[r²SCAN+rVV10] free-standing (010) slab of polar orthorhombic (Pca21) Hf0.5Zr0.5O2 with 6 cation layers, polar axis: c, ordering: alternate Hf/Zr planes, surface substitution: O → 2 Cl, count on each face: 1 per 27 Å² cell (remark: not checked against measurements; the k-mesh can miss a band edge): mean electron affinity χ of the two faces, referenced to the bulk conduction band minimum = 4.31 eV
[one-shot HSE06 on r²SCAN+rVV10 orbitals and geometries] freestanding (100)-oriented tetragonal ZrO2 (P42/nmc) thin film with a thickness of 8 cation layers, planes indexed using lattice constants 3.6, 3.6, 5.2 Å, after adsorption of 1 HF on each face of the 37 Å² cell (remark: not checked against measurements; sensitive to the arrangement of H; the k-mesh can miss a band edge): mean electron affinity χ of the two faces, referenced to the bulk conduction band minimum = 2.62 eV
[one-shot HSE06 on r²SCAN+rVV10 orbitals and geometries] free-standing (100) slab of polar orthorhombic (Pca21) HfO2 with 6 cation layers, polar axis ∥ c, double-sided H2O adsorption at 2 per 25 Å² per face (remark: not checked against measurements; sensitive to the arrangement of H; the k-mesh can miss a band edge): mean electron affinity χ of the two faces, referenced to the bulk conduction band minimum = 0.74 eV